Simulation summary

formula  system  theory  remark  effective coordination number of F  mean bond length of F [Å]  effective coordination number of N  mean bond length of N [Å]
N,F-codoped tetragonal Hf0.5Zr0.5O2 (P42/nmc) with anion-site fractions of 3.12% N and 3.12% F  zero stress, one Hf16Zr16O60N2F2 special quasirandom structure (SQS)  r2SCAN+rVV10  the tetragonal cell is distorted, and is tetragonal only on average  2.7  2.239  3.8  2.118